First-principles data

According to r2SCAN, an isolated Tc impurity in γ-Nb<sub>4</sub>N<sub>3</sub> has a solution energy of Tc of 1.25 eV, a dissolution energy of technetium at saturation of 1.62 eV and a V(cell with one Tc solute) − V(pristine cell) of -2.5 Å3.